DFT results

compound, symmetry, case, theory, remark, result
GaInZnO4, R3m, "Al-on-Zn substitution (AlZn), ordered model, charge +1, no free-carrier scattering, 1e20 defects/cm³, averaged over directions", PBEsol (partly with r2SCAN force constants) + T-matrix and Boltzmann transport, "the same calculation in r2SCAN missed its lab check on dopants that give free carriers; the defect's scattering is probably a little low; the real, disordered material conducts heat much less well; probably a little high, from the phonon mesh", reduction of the lattice thermal conductivity at 300 K 8.5 %; added thermal resistivity at 300 K 4.0 m K/kW
beta-SiC, -, "Be-on-Si substitution (BeSi), charge -2, no free-carrier scattering, 1e20 defects/cm³", HSE06 (partly with r2SCAN force constants) + T-matrix and Boltzmann transport, the same calculation in r2SCAN missed its lab check on dopants that give free carriers; the defect's scattering is probably a little low; the change in the bonds probably reaches beyond the atoms calculated, reduction of the lattice thermal conductivity at 300 K 24 %; added thermal resistivity at 300 K 0.58 m K/kW
wurtzite AlN, P63mc, "H on N's site, charge +2, no free-carrier scattering, 1e20 defects/cm³, averaged over directions", PBEsol (partly with r2SCAN force constants) + T-matrix and Boltzmann transport, the same calculation in r2SCAN missed its lab check on dopants that give free carriers; the defect's scattering is probably a little low, reduction of the lattice thermal conductivity at 300 K 53 %; added thermal resistivity at 300 K 3.6 m K/kW
zinc-blende BP, F-43m, "V_B, charge -3, no free-carrier scattering, 1e20 defects/cm³", r2SCAN + T-matrix and Boltzmann transport, this method missed its lab check on dopants that give free carriers; a lower structure may have been missed; this charge state may not be the stable one, reduction of the lattice thermal conductivity at 300 K 65 %; added thermal resistivity at 300 K 3.9 m K/kW
zinc-blende GaP, F-43m, "N-on-P substitution (NP), neutral, 1e20 defects/cm³", HSE06 (partly with r2SCAN force constants) + T-matrix and Boltzmann transport, the same calculation in r2SCAN missed its lab check, reduction of the lattice thermal conductivity at 300 K 26 %; added thermal resistivity at 300 K 3.0 m K/kW
zinc-blende AlAs, F-43m, "Sb-on-Al substitution (SbAl), charge +2, no free-carrier scattering, 1e20 defects/cm³", r2SCAN + T-matrix and Boltzmann transport, this method missed its lab check on dopants that give free carriers; the defect's scattering is probably a little low, reduction of the lattice thermal conductivity at 300 K 65 %; added thermal resistivity at 300 K 18 m K/kW
MgO, Fm-3m, "Cu on Mg's site, charge -1, no free-carrier scattering, 1e20 defects/cm³", r2SCAN + T-matrix and Boltzmann transport, this method missed its lab check on dopants that give free carriers; the defect's scattering is probably a little low, reduction of the lattice thermal conductivity at 300 K 19 %; added thermal resistivity at 300 K 4.5 m K/kW
β-Si3N4, -, "P-on-N substitution (PN), 6h N site, charge +1, 1 unpaired electron, no free-carrier scattering, 1e20 defects/cm³, averaged over directions", PBEsol (partly with r2SCAN force constants) + T-matrix and Boltzmann transport, "the same calculation in r2SCAN missed its lab check on dopants that give free carriers; the defect's scattering is probably a little low; leaves out scattering by the defect's spin or reorientation; this method makes the pure crystal's conductivity far too high; a defect's relative effect may be much too large; rough, as an atom is too loosely held to be harmonic", reduction of the lattice thermal conductivity at 300 K 61 %
α-Al2O3, R-3c, "interstitial H, charge -1, no free-carrier scattering, 1e20 defects/cm³, averaged over directions", r2SCAN + T-matrix and Boltzmann transport, this method missed its lab check on dopants that give free carriers; the defect's scattering is probably a little low, reduction of the lattice thermal conductivity at 300 K 14 %; added thermal resistivity at 300 K 4.3 m K/kW
ZB InP, -, "Sc-on-In substitution (ScIn), neutral, 1e20 defects/cm³", HSE06 (partly with r2SCAN force constants) + T-matrix and Boltzmann transport, the same calculation in r2SCAN missed its lab check, reduction of the lattice thermal conductivity at 300 K 58 %; added thermal resistivity at 300 K 19 m K/kW
wurtzite GaN, -, "Ca-on-Ga substitution (CaGa), charge -1, no free-carrier scattering, 1e20 defects/cm³, averaged over directions", HSE06 (partly with r2SCAN force constants) + T-matrix and Boltzmann transport, the same calculation in r2SCAN missed its lab check on dopants that give free carriers; the defect's scattering is probably a little low, reduction of the lattice thermal conductivity at 300 K 43 %; added thermal resistivity at 300 K 3.1 m K/kW
zinc-blende GeSi, F-43m, "N on Ge's site, ordered model, charge -1, N relaxed off the site, no free-carrier scattering, 1e20 defects/cm³", r2SCAN + T-matrix and Boltzmann transport, "this method missed its lab check on dopants that give free carriers; the real, disordered material conducts heat much less well; its structure depends on the supercell's size", reduction of the lattice thermal conductivity at 300 K 77 %; added thermal resistivity at 300 K 26 m K/kW